[rev-vdW-DF2] V2BC (Amm2), in the Ti2BC lattice: electronic DOS in a window of about ±0.2 eV centered on the Fermi energy = 0.626 states/eV per atom, mean Fermi velocity ⟨v_F⟩ = 3.367 10⁵ m/s